pristine NiSi(010) in the Pnma setting with b as the smallest lattice parameter, surface Ni atom (bonded to 6 Si; 2.0 Å below the surface's top heavy atom; one of 4 alike)
functional: PBEsol ΔSCF on r2SCAN+rVV10 geometries
remark: its lab check passed, but had no case like this; the thin slab distorts; the surface is metastable, as it has a lower form
EB(Ni 2p3/2) − EB(substrate Ni 2p3/2): -0.17 eV